Calculated properties

We ran DFT-PBEsol on neutral $\mathrm{V_{Sb}}$ in K$_2$S$_6$Sb$_2$Zr (P-3, #147) (simulation box of 33 atoms) (remark: doubtful) and found that its net μ$_{spin}$ per cell is 0.359 Bohr magnetons and its largest on-site spin moment is 0.013 Bohr magnetons.

We ran r2SCAN+rVV10 on Au substituting for Mn in MnHfO3 (R3c) (1 in 8) and found that its net μ$_{spin}$ per cell is 4 Bohr magnetons and its largest on-site spin moment is 3.968 Bohr magnetons.

When neutral $\mathrm{Vac_{O}}$ (3-fold site) in manganese pyrovanadate (C2/m, #12) (simulation box of 33 atoms) is calculated with r2SCAN+rVV10, the net μ$_{spin}$ per cell is 32 Bohr magnetons and the largest on-site spin moment is 3.873 Bohr magnetons.

We ran DFT-PBEsol on N substituting for O (next to 2 Al and 2 In) in InAlO3 (R32) (1 in 24) and found that its net μ$_{spin}$ per cell is 1 Bohr magnetons and its largest on-site spin moment is 0.521 Bohr magnetons.

We ran DFT-r2SCAN on Sb substituting for Ge in Li2PbGeS4 (I-42m) (1 in 4) and found that its net μ$_{spin}$ per cell is 0.998 Bohr magnetons and its largest on-site spin moment is 0.130 Bohr magnetons.

When $\mathrm{As_{Te}}$ (next to 3 Mo) in MoS$_3$TeW (P3m1, #156) (16.7% As substitution) is calculated with LAK (remark: doubtful: the k-mesh, or the interpolation on it, may be too coarse), the net μ$_{spin}$ per cell is 0.375 Bohr magnetons and the largest on-site spin moment is 0.089 Bohr magnetons.

We ran r2SCANh on neutral $\mathrm{V_{Ge}}$ in GeSb$_2$Se$_2$Te$_2$ (R3m, #160) (simulation box of 28 atoms) (remark: doubtful) and found that its net μ$_{spin}$ per cell is 0.250 Bohr magnetons and its largest on-site spin moment is 0.058 Bohr magnetons.

When $\mathrm{Sb_{Te}}$ (next to 2 Y) in Ba$_2$InTe$_5$Y (P2$_1$, #4) (1 of 20 replaced) is calculated with DFT-PBE, the net μ$_{spin}$ per cell is 1 Bohr magnetons and the largest on-site spin moment is 0.305 Bohr magnetons.

When $\mathrm{Cr_{Ta}}$ in BaHfO$_6$SrTa (F-43m, #216) (1 of 4 replaced) is calculated with DFT-PBE, the net μ$_{spin}$ per cell is 2.653 Bohr magnetons and the largest on-site spin moment is 2.589 Bohr magnetons.

When $\mathrm{As_{Zn}}$ in Mg$_2$SSe$_2$Zn (I-4m2, #119) (11.1% As substitution) is calculated with DFT (LDA) (remark: doubtful), the net μ$_{spin}$ per cell is 0.175 Bohr magnetons and the largest on-site spin moment is 0.045 Bohr magnetons.

We ran DFT-r2SCAN on $\mathrm{Co_{Cr}}$ in chromium trifluoride (R-3c, #167) (1 of 8 replaced) (remark: doubtful: the moment doesn't fit the electron count, so bands are partly filled on this k-mesh) and found that its net μ$_{spin}$ per cell is 24.23 Bohr magnetons and its largest on-site spin moment is 3.095 Bohr magnetons.

When neutral $\mathrm{V_{Mg}}$ (site 3 of 8) in magnesium sulphide (P3m1, #156) (simulation box of 64 atoms) is calculated with DFT-PBE, the net μ$_{spin}$ per cell is 2 Bohr magnetons and the largest on-site spin moment is 0.375 Bohr magnetons.

When $\mathrm{Y_{Zr}}$ in zirconium dioxide (P4$_2$/nmc, #137) (1 of 8 replaced) is calculated with DFT-PBEsol, the net μ$_{spin}$ per cell is 0.906 Bohr magnetons and the largest on-site spin moment is 0.058 Bohr magnetons.

When $\mathrm{La_{Ce}}$ in cubic cerium dioxide (25% La substitution) is calculated with DFT-PBEsol (remark: doubtful), the net μ$_{spin}$ per cell is 0.100 Bohr magnetons and the largest on-site spin moment is 0.012 Bohr magnetons.

We ran TPSS on Cd substituting for Al in InGaAlN3 (P3m1) (1 in 4) (remark: doubtful: the moment doesn't fit the electron count, so bands are partly filled on this k-mesh) and found that its net μ$_{spin}$ per cell is 0.772 Bohr magnetons and its largest on-site spin moment is 0.113 Bohr magnetons.

We ran DFT-PBEsol on neutral $\mathrm{V_{N}}$ (site 1 of 2) in β-silicon nitride (P6$_3$/m, #176) (simulation box of 28 atoms) (remark: doubtful) and found that its net μ$_{spin}$ per cell is 0.276 Bohr magnetons and its largest on-site spin moment is 0.042 Bohr magnetons.

When Y substituting for Zr in HfZr2TiO8 (P-42m) (1 in 4) is calculated with DFT-PBE, the net μ$_{spin}$ per cell is 1 Bohr magnetons and the largest on-site spin moment is 0.102 Bohr magnetons.

We ran PBE+D3(BJ) on neutral $\mathrm{V_{Al}}$ (site 3 of 3) in Al$_3$GaO$_6$ (Cm, #8) (simulation box of 30 atoms) and found that its net μ$_{spin}$ per cell is 3 Bohr magnetons and its largest on-site spin moment is 0.661 Bohr magnetons.

We ran DFT-PBEsol on Cu substituting for Zn in CdZnO2 (P3m1) (1 in 9) and found that its net μ$_{spin}$ per cell is 1.074 Bohr magnetons and its largest on-site spin moment is 0.560 Bohr magnetons.

When $\mathrm{As_{Se}}$ (next to 1 Mg and 3 Zn) in MgSe$_2$Zn (P3m1, #156) (1 of 18 replaced) is calculated with PBE+D3(BJ) (remark: doubtful: the moment doesn't fit the electron count, so bands are partly filled on this k-mesh), the net μ$_{spin}$ per cell is 0.510 Bohr magnetons and the largest on-site spin moment is 0.240 Bohr magnetons.

When $\mathrm{Fe_{Ga}}$ (site 1 of 3) in AlGa$_5$N$_6$ (R3, #146) (10% Fe substitution) is calculated with DFT (LDA), the net μ$_{spin}$ per cell is 5 Bohr magnetons and the largest on-site spin moment is 3.608 Bohr magnetons.

We ran DFT-PBEsol on $\mathrm{Br_{S}}$ (site 2 of 4) in Mo$_3$S$_8$V (P-6m2, #187) (12.5% Br substitution) and found that its net μ$_{spin}$ per cell is 0.000 Bohr magnetons and its largest on-site spin moment is 0.000 Bohr magnetons.

When mercury incorporated on the aluminum sublattice in In2GaAlO6 (R3) (substitution level 1/4) is calculated with vdW-DF-C09, the net μ$_{spin}$ per cell is 1 Bohr magnetons and the largest on-site spin moment is 0.137 Bohr magnetons.

We ran HSEsol on neutral $\mathrm{Mo_{Te}}$ in Mo$_2$S$_3$Te (P3m1, #156) (simulation box of 24 atoms) (remark: doubtful) and found that its net μ$_{spin}$ per cell is 2 Bohr magnetons.